When the (001) surface of MgV4S8 (space group F-43m) (14.6 Å film) is calculated with PET-OMat-S+D3(BJ) (machine-learned potential), the surface energy σ is 0.57 J m-2.
When the (110) surface plane of KAgC2 (space group P4/mmm) (6.0 Å thick) is calculated with r²SCAN, the surface energy σ is 0.18 J m-2.
We ran HSE on the (010) surface of Pb4SnSe4Te (space group Cm) (8.7 Å film) and found that its surface energy σ is 0.22 J m-2.
We ran r²SCAN on the (10-10) surface plane of Hf2NbC3 (space group P-3m1) (5.6 Å thick) and found that its surface energy σ is 3.62 J m-2.
We ran PET-OMat-S (machine-learned potential) on the (10-10) surface plane of IrPtTe6 (space group R-3) (9.4 Å thick) and found that its surface energy σ is 0.45 J m-2.
When the (100) surface plane of CoPd3 (space group I4/mmm) (3.8 Å thick) is calculated with MEAM (force field), the surface energy σ is 1.86 J m-2.
When the (100) surface plane of Ca3RhCu (space group Pmmn) (12.6 Å thick) is calculated with HISS (remark: doubtful: it includes the strain energy of another functional's geometry), the surface energy σ is 0.78 J m-2.
When the (100) surface of Pt4CuGa (space group C2/m) (5.5 Å film) is calculated with HSE (remark: doubtful: it includes the strain energy of another functional's geometry), the surface energy σ is 1.75 J m-2.
When the (11-20) surface plane of α-MoB2 (space group P6/mmm) (6.0 Å thick) is calculated with GGA-PBEsol, the surface energy σ is 2.48 J m-2.
When the (11-20) surface plane of NbCu2 (space group P6/mmm) (8.5 Å thick) is calculated with GGA-PBEsol, the surface energy σ is 2.49 J m-2.
When the (001) surface plane of Au2Ag3In2 (space group C2/m) (13.1 Å thick) is calculated with PET-MAD-S 1.6 (machine-learned potential), the surface energy σ is 0.68 J m-2.
When the (010) surface plane of double perovskite Sr2ScSbO6 (space group P21/c) (5.7 Å thick) is calculated with GGA-PBEsol, the surface energy σ is 1.24 J m-2.
When the (110) surface plane of Ag4Al (space group I4/m) (13.5 Å thick) is calculated with HSE (remark: doubtful: it includes the strain energy of another functional's geometry), the surface energy σ is 1.03 J m-2.
We ran BEEF-vdW on the (010) surface plane of ordered Rb0.4Na0.6Br (space group C2/m) (4.5 Å thick) (remark: doubtful: it includes the strain energy of another functional's geometry) and found that its surface energy σ is 0.20 J m-2.
We ran GGA-PBEsol on the (100) surface of Mo8Cr (space group I4/mmm) (9.3 Å film) and found that its surface energy σ is 3.42 J m-2.
When the (100) surface plane of YSc2N3 (space group P4/nmm) (9.8 Å thick) is calculated with r2SCAN+rVV10 (remark: doubtful: it includes the strain energy of another functional's geometry), the surface energy σ is 2.69 J m-2.
When the (010) surface of BiIn3S6 (space group P21/m) (7.7 Å film) is calculated with HSE (remark: doubtful: it includes the strain energy of another functional's geometry), the surface energy σ is 0.34 J m-2.
We ran GGA-PBEsol on the (010) surface of Ta11W (space group Cmmm) (6.9 Å film) and found that its surface energy σ is 2.66 J m-2.
We ran PET-OMat-S (machine-learned potential) on the (100) surface plane of Pd2AuGa2 (space group P4/mbm) (7.1 Å thick) and found that its surface energy σ is 1.08 J m-2.
We ran HSE on the (101) surface plane of LaTa2Fe3 (space group P4/mmm) (11.6 Å thick) (remark: doubtful: it includes the strain energy of another functional's geometry) and found that its surface energy σ is 2.49 J m-2.
We ran HSE on the (11-20) surface plane of TlGeSbBr6 (space group P312) (10.7 Å thick) and found that its surface energy σ is 0.08 J m-2.
We ran LDA on the (010) surface plane of CsRbIn2O2 (space group Cm) (7.1 Å thick) (remark: doubtful: the cells may differ in a second way, such as a distortion that only some of them made, so their differences needn't come from the stated change) and found that its surface energy σ is 0.39 J m-2.
When the (10-10) surface plane of Sr6AlSb2 (space group P-62m) (7.5 Å thick) is calculated with BLYP (remark: doubtful: it includes the strain energy of another functional's geometry), the surface energy σ is 0.39 J m-2.
We ran vdW-DF-cx on the (100) surface plane of MgLaRhSi2 (space group I-4m2) (8.2 Å thick) (remark: doubtful: it includes the strain energy of another functional's geometry) and found that its surface energy σ is 1.67 J m-2.